DFT results

- 3-hexyne adsorbed on α-cristobalite SiO2(101) with 2.4 OSiMe3 and 2.4 OH per nm², coverage 0.61 per nm², intact: r²SCAN+rVV10 (remark: distant slab atoms move, so it may depend on the cell's size; one of several forms of this termination; at best metastable, as a reacted form is lower in r2SCAN+rVV10) nearest nonbonded approach of adsorbate C to surface H 2.12 Å